Simulation summary

Crystal & Symmetry & System & Theory & Remark & Substitution energy [eV] \\
\hline
Au$_5$Cu$_3$Sn$_8$ & P3m1, trigonal & lead dopant on a tin site (site 6 of 8), substituted fraction x = 1/24 & BEEF-vdW & doubtful: it includes the strain energy of another functional's geometry & 0.3 \\